With rev-vdW-DF2, we obtain for C$_{2}$H$_{6}$/C54-TiSi$_{2}$(001), clean surface (molecularly adsorbed at 0.64 per nm²) (remark: the thin slab distorts; the surface is metastable, as it has a lower form) a minimum C-Ti distance between adsorbate C and surface Ti of 2.75 Å.

Calculations on an O atom (bonded to 3 In and 1 Ga; 3.39 Å from the defect) at interstitial H (charge -1; as a hydroxyl; nearest metals Ga at 2.5 Å, In at 2.6 Å, Ga at 2.8 Å, In at 3.2 Å and In at 3.3 Å) in amorphous In-Ga-O with In:Ga = 1:1 with LAK on r²SCAN geometries (remark: such values missed their lab check; a learned potential made the glass; metals trap two of the electrons, and in HSE06 such forms are almost never as stable as charge +1) yield a ¹⁷O quadrupolar coupling constant C_Q of 2.02 MHz.

With PBEsol on r²SCAN+rVV10 geometries, we obtain for substitutional Ce_Hf defect at the (010) 180° domain wall of Pca2_1 Hf$_{0.5}$Zr$_{0.5}$O$_{2}$ (for a defect in the 0 charge state at (0, 0, 0) of the nonpolar parent cell, one per 53 Å² of wall, cation layers alternating along c, tetragonal distortion inverted, polar layers in registry, Pbca-like wall advancing as O moves through the cation plane) (remark: not checked against measurements) a barrier to the wall stepping through the defect in the more favorable direction of 0.786 eV, a migration barrier for the domain-wall step through the defect, harder direction of 0.837 eV, a highest overall energy barrier for domain-wall motion past the defect in the easier direction of 0.823 eV, a ΔE$_{barrier}$ for the DW to pass the defect, overall, harder direction of 0.837 eV and an energy barrier for moving the defect-free domain wall over the same wall area of 0.729 eV.

With ωB97M-V without VV10//ωB97X-D3(BJ), we obtain for gaseous Au(NH3) (name: amminegold) a permanent dipole moment of 4.74 D.

Calculations on Sb on Si's site next to Se on Si's site in diamond cubic Si [Fd-3m] (net spin 0 μB at charge +1 and 1 μB at charge 0) with r²SCAN (remark: it has rearranged away from the named sites; depends on the cell's size; such values missed their lab check) yield an emission linewidth at 0 K for hole capture by the 0 charge state of 0.07 eV.

Calculations on an isolated pair of neutral Ne and Kr atoms (lowest electronic state found, relative to the separate atoms) with scalar-relativistic Hartree-Fock (remark: the same calculation in r2SCAN missed its lab check on noble gases' repulsion below 80 eV) yield an interaction potential at an internuclear distance of 2.8 Å of 0.135 eV and an interaction potential at an internuclear distance of 3 Å of 0.064 eV.

With transition-state theory on r²SCAN+rVV10, we obtain for the reaction RuO4 → RuO3* + O* at a full inhibitor layer of benzenethiol (bound by PhSH → C6H5S* + ½ H2; 2.8 per nm²), less one molecule per cell, on bare (100) face of TiN (1.78 nm² surface unit cell, gas-phase pressure of 10 Pa) (remark: not checked against measurements; from a constrained structure, not a true saddle; the inhibitors move aside, over an unknown barrier; with estimated vibrations) a lg of the reactive collision probability at the surface at 250 °C of 0.0.

Calculations on *CCHCH$_{2}$CCCH$_{2}$CH$_{2}$CHO → *CCHCH$_{2}$CCCH$_{2}$CH$_{2}$CO + *H over Ru(0001) with harmonic transition-state theory on optB88-vdW//rev-vdW-DF2 (remark: the same calculation in rev-vdW-DF2 missed its lab check on barriers) yield a log10 of the forward rate constant in s⁻¹ at 200 °C of 10.7, a log10 of the forward rate constant in s⁻¹ at 300 °C of 11.3, a log10 of the forward rate constant in s⁻¹ at 400 °C of 11.6 and a log10 k$_{b}$ (s⁻¹ per site, unit coverages) at 300 °C of 6.1.

Calculations on ruthenium replacing tungsten at the 71-degree mixed (1/2)⟨111⟩ dislocation in W [Im$\bar{3}$m] (1/2⟨111⟩(110) slip system, dislocation line along ⟨111⟩, one defect every 8.2 Å along the dislocation) with GGA-PBEsol yield a Ru nearest-neighbour distance at the dislocation core of 2.45 Å, a Löwdin charge on Ru at the dislocation core of 0.16 e, a distance of the lowest-energy site from the dislocation core centre of 1.3 Å and an excess Voronoi volume of its most stable site in the clean dislocation core of -3.1 %.

Calculations on the reaction NH* + O* → OH* + N* on N-terminated ε-TaN(10-11) with harmonic transition-state theory on r²SCAN+rVV10//rev-vdW-DF2 (remark: the same calculation in rev-vdW-DF2 missed its lab check on barriers; a much lower path may exist) yield a log₁₀(k$_{1}$/s⁻¹), forward step, per site with θ = 1 for each adsorbed reactant, T = 200 °C of -8.8, a log₁₀(k$_{1}$/s⁻¹), forward step, per site with θ = 1 for each adsorbed reactant, T = 300 °C of -5.0, a log₁₀(k$_{1}$/s⁻¹), forward step, per site with θ = 1 for each adsorbed reactant, T = 400 °C of -2.4 and a log10 k$_{b}$ (s⁻¹ per site, unit coverages) at 300 °C of 4.6.

With GGA-PBEsol, we obtain for carbon at a Σ3 (110) twist grain boundary in body-centered cubic molybdenum (solute coverage of 1.19 nm⁻²) (remark: the same calculation in r2SCAN missed its lab check) a segregation energy at the most favorable segregation site, referenced to the lowest-energy bulk Mo site (negative means segregation is favorable) of -1.25 eV.

Calculations on chlorine atom replacing aluminum at the Σ3 [1$\bar{1}$0](112) symmetric tilt grain boundary in IrAl of CsCl type (ground-state solute position, one solute per 0.88 nm² of boundary) with r²SCAN yield a r$_{min}$(Cl–Al) measured from the solute of 2.24 Å, a r$_{min}$(Cl–Ir) measured from the solute of 2.45 Å, a net Bader charge of the Cl solute of -0.67 e and a Voronoi polyhedral volume of the Cl solute atom of 15.3 Å^3.

Calculations on tin-doped R3m InGaZnO$_{4}$ with a dopant concentration of 3.1×10²¹ cm⁻³ (25% of the indium sites) (host crystal with unmixed Ga and Zn layers at its undoped r2SCAN lattice constants, regularly spaced neutral dopants, without spin-orbit effects) with TASK on r²SCAN geometries (remark: not checked against measurements) yield a Fermi level position above the CBM (pristine host, same electron density, compensating jellium) of 1.933 eV.

Calculations on an O atom (bonded to 2 In and 2 Zn at 1.98 to 2.38 Å) in amorphous In-Zn oxide (In:Zn = 1:1) (defect-free, quenched sample 3) with r²SCAN (remark: such values missed their lab check; a learned potential made the glass) yield a ¹⁷O quadrupolar coupling constant C_Q of 1.70 MHz and a quadrupolar asymmetry parameter η$_{Q}$ of 0.26.

Calculations on AlF/Al$_{3}$Ta(110) adlayer system with Al termination (slab area 1.4 × 10⁻¹⁴ cm² per cell) with rev-vdW-DF2 (remark: not checked against measurements) yield an integral adsorption energy per adsorbate at 0.7 nm⁻² (negative if bound) of -1.27 eV and an integral adsorption energy per adsorbate at 10.8 nm⁻² (negative if bound) of -1.81 eV.

Calculations on a Ga atom occupying a Sn lattice site complexed with a Sb atom occupying a Sn lattice site in rutile SnO$_{2}$ (charge 0, atom: Ga with 6 O at 1.99 to 2.08 Å, part of the defect) with r²SCAN ΔSCF (remark: such values missed their lab check, which had only other elements) yield a Ga 2p binding energy minus that of gallium substituting for tin in charge state -1 of 0.54 eV, an initial-state component of the Ga 2p XPS chemical shift, referenced to gallium substituting for tin in the -1 charge state of 0.55 eV and a final-state component of the Ga 2p CLS (vs. Ga_Sn with q = -1) of -0.01 eV.